DFT results

At the transition-state theory with Eckart tunneling on ωB97M-V//ωB97X-D3(BJ) level, the gas-phase proton-transfer reaction Sn(CH3)4 + HCl → Sn(CH3)3Cl + CH4 (remark: this method missed its lab check on rates) shows a log10 of the fraction of collisions leading to reaction at 100 °C (high-pressure limit) of -15.5, a log10 of the fraction of collisions leading to reaction at 200 °C (high-pressure limit) of -13.0, a log10 of the fraction of collisions leading to reaction at 300 °C (high-pressure limit) of -11.3 and a log10 of the fraction of collisions leading to reaction at 400 °C (high-pressure limit) of -10.1. At the transition-state theory with Eckart tunneling on ωB97M-V//ωB97X-D3(BJ) level, the gas-phase proton-transfer reaction Ta(CH3)3Cl2 + CH3SH → Ta(CH3S)(CH3)2Cl2 + CH4 (remark: this method missed its lab check on rates) shows a log10 of the fraction of collisions leading to reaction at 100 °C (high-pressure limit) of -15.1, a log10 of the fraction of collisions leading to reaction at 200 °C (high-pressure limit) of -13.2, a log10 of the fraction of collisions leading to reaction at 300 °C (high-pressure limit) of -11.9 and a log10 of the fraction of collisions leading to reaction at 400 °C (high-pressure limit) of -11.0. At the transition-state theory with Eckart tunneling on ωB97M-V//ωB97X-D3(BJ) level, the homogeneous gas reaction In(CH3)3 + NH2 → In(CH2)(CH3)2 + NH3 (abstraction route) shows a log10 of the fraction of collisions leading to reaction at 100 °C (high-pressure limit) of -7.3, a log10 of the fraction of collisions leading to reaction at 200 °C (high-pressure limit) of -6.8, a log10 of the fraction of collisions leading to reaction at 300 °C (high-pressure limit) of -6.5 and a log10 of the fraction of collisions leading to reaction at 400 °C (high-pressure limit) of -6.1. At the transition-state theory with Eckart tunneling on ωB97M-V//ωB97X-D3(BJ) level, the gas-phase silylation reaction Al(N(CH3)2)3 + Si2H6 → Al(N(CH3)2)2(SiH3) + SiH3N(CH3)2 (remark: not checked against measurements) shows a log10 of the fraction of collisions leading to reaction at 100 °C (high-pressure limit) of -13.5, a log10 of the fraction of collisions leading to reaction at 200 °C (high-pressure limit) of -11.9, a log10 of the fraction of collisions leading to reaction at 300 °C (high-pressure limit) of -10.8 and a log10 of the fraction of collisions leading to reaction at 400 °C (high-pressure limit) of -10.1. According to transition-state theory with Eckart tunneling on ωB97M-V//ωB97X-D3(BJ), the gas-phase ligand exchange SnCl2 + Si(CH3)3(N(CH3)2) → Sn(N(CH3)2)Cl + SiCl(CH3)3 (remark: not checked against measurements) has a log10 of the fraction of collisions leading to reaction at 100 °C (high-pressure limit) of -14.8, a log10 of the fraction of collisions leading to reaction at 200 °C (high-pressure limit) of -13.3, a log10 of the fraction of collisions leading to reaction at 300 °C (high-pressure limit) of -12.2 and a log10 of the fraction of collisions leading to reaction at 400 °C (high-pressure limit) of -11.4. At the transition-state theory with Eckart tunneling on ωB97M-V//ωB97X-D3(BJ) level, the gas-phase oxidative addition Rh(hfac)(CO)2 + HI → RhH(hfac)I(CO)2 (hfac: hexafluoroacetylacetonate) (remark: this method missed its lab check on rates; may be far slower at low pressure) shows a log10 of the fraction of collisions leading to reaction at 100 °C (high-pressure limit) of -10.6, a log10 of the fraction of collisions leading to reaction at 200 °C (high-pressure limit) of -9.3, a log10 of the fraction of collisions leading to reaction at 300 °C (high-pressure limit) of -8.5 and a log10 of the fraction of collisions leading to reaction at 400 °C (high-pressure limit) of -7.9. According to transition-state theory with Eckart tunneling on ωB97M-V//ωB97X-D3(BJ), the gas-phase ligand exchange Ir(EtCp)(CO)2 + AlCl3 → IrCl(CO)2 + Al(EtCp)Cl2 (remark: not checked against measurements; in ωB97M-V at 300 °C it's limited by the products' separation, so only an upper bound; the pair may be trapped as a complex) has a log10 of the fraction of collisions leading to reaction at 100 °C (high-pressure limit) of -20.5, a log10 of the fraction of collisions leading to reaction at 200 °C (high-pressure limit) of -16.0, a log10 of the fraction of collisions leading to reaction at 300 °C (high-pressure limit) of -13.0 and a log10 of the fraction of collisions leading to reaction at 400 °C (high-pressure limit) of -11.0. At the transition-state theory with Eckart tunneling on ωB97M-V//ωB97X-D3(BJ) level, the gas-phase abstraction AlH(CH3)2 + Br → AlH(CH2)(CH3) + HBr (remark: the pair may be trapped as a complex) shows a log10 of the fraction of collisions leading to reaction at 100 °C (high-pressure limit) of -7.3, a log10 of the fraction of collisions leading to reaction at 200 °C (high-pressure limit) of -6.1, a log10 of the fraction of collisions leading to reaction at 300 °C (high-pressure limit) of -5.3 and a log10 of the fraction of collisions leading to reaction at 400 °C (high-pressure limit) of -4.6. According to transition-state theory with Eckart tunneling on ωB97M-V//ωB97X-D3(BJ), the gas-phase proton-transfer reaction WOF4 + PH3 → WO(PH2)F3 + HF (remark: this method missed its lab check on rates) has a log10 of the fraction of collisions leading to reaction at 100 °C (high-pressure limit) of -20.6, a log10 of the fraction of collisions leading to reaction at 200 °C (high-pressure limit) of -17.1, a log10 of the fraction of collisions leading to reaction at 300 °C (high-pressure limit) of -14.8 and a log10 of the fraction of collisions leading to reaction at 400 °C (high-pressure limit) of -13.2. At the transition-state theory with Eckart tunneling on ωB97M-V//ωB97X-D3(BJ) level, the gas-phase oxidative addition Rh(CH2CHCH2)(CO)2 + CH3OH → RhH(CH2CHCH2)(CH3O)(CO)2 (remark: this method missed its lab check on rates; may be far slower at low pressure) shows a log10 of the fraction of collisions leading to reaction at 100 °C (high-pressure limit) of -29.0, a log10 of the fraction of collisions leading to reaction at 200 °C (high-pressure limit) of -24.1, a log10 of the fraction of collisions leading to reaction at 300 °C (high-pressure limit) of -20.8 and a log10 of the fraction of collisions leading to reaction at 400 °C (high-pressure limit) of -18.5. At the transition-state theory with Eckart tunneling on ωB97M-V//ωB97X-D3(BJ) level, the gas-phase reaction Mo(N(CH3)2)4 + cyclo[OSiH2OSiH2] → Mo(OSiH2OSiH2N(CH3)2)(N(CH3)2)3 (second reactant: a molecular model of a siloxane ring of two Si; surface modeled: silica) (remark: not checked against measurements; part of the path wasn't followed, so the barrier may be higher; overstated, as the saddle lies below the reactants) shows a log10 of the fraction of collisions leading to reaction at 100 °C (high-pressure limit) of 0.0, a log10 of the fraction of collisions leading to reaction at 200 °C (high-pressure limit) of -0.1, a log10 of the fraction of collisions leading to reaction at 300 °C (high-pressure limit) of -0.6 and a log10 of the fraction of collisions leading to reaction at 400 °C (high-pressure limit) of -1.3. According to transition-state theory with Eckart tunneling on ωB97M-V//ωB97X-D3(BJ), the reaction of HfF4 with SiHCl3 to form Hf(SiCl3)F3 and HF in the gas phase (remark: not checked against measurements) has a log10 of the fraction of collisions leading to reaction at 100 °C (high-pressure limit) of -32.3, a log10 of the fraction of collisions leading to reaction at 200 °C (high-pressure limit) of -26.5, a log10 of the fraction of collisions leading to reaction at 300 °C (high-pressure limit) of -22.7 and a log10 of the fraction of collisions leading to reaction at 400 °C (high-pressure limit) of -20.0.